DFT results

We ran PBE0-D3(BJ)//ωB97X-D3(BJ) on the abstraction In(CH3)3(g) + H(g) → In(CH2)(CH3)2(g) + H2(g) (remark: the same calculation in ωB97M-V missed its lab check on activation energies) and found that its enthalpy barrier at 298 K with respect to the free reactants on the doublet potential energy surface is 20.1 kJ mol⁻¹. We ran rev-vdW-DF2//PBE0-D3(BJ) on the gas-phase reaction Al(Me-amd)(C2H5)2 → AlH(Me-amd)(C2H5) + C2H4 (Me-amd: N,N'-dimethylacetamidinate) (remark: the same calculation in ωB97M-V missed its lab check on main-group barriers) and found that its activation enthalpy at 298 K (one step) is 179.7 kJ mol⁻¹.